| Compound | System | Method | Remark | Height along the surface normal, measured from the adsorbate-free slab's topmost heavy atom [Å] |
|---|---|---|---|---|
| clean (-111) face of ZrO2 in the monoclinic phase | Cl atom (in Cl5W; bonded to W; Cl-W 2.27 Å; one of 2 alike) of reacted WCl6 (split into Cl5W (on O and Zr) and Cl (on Zr)), θ = 0.75 nm⁻² | r2SCAN+rVV10 | other products may be lower | 2.4 |
| clean (001) face of HfO2 in the monoclinic phase | F atom (bonded to B, and to Hf of the surface; F-B 1.57 Å, F-surface Hf 2.08 Å) of intact adsorbed BF3, θ = 0.95 nm⁻² | r2SCAN+rVV10 | the surface is metastable, as it has a lower form; partly dissociated, with a bond stretched by over 18%; at best metastable, as a reacted form is lower; a bond of the surface opens | 0.6 |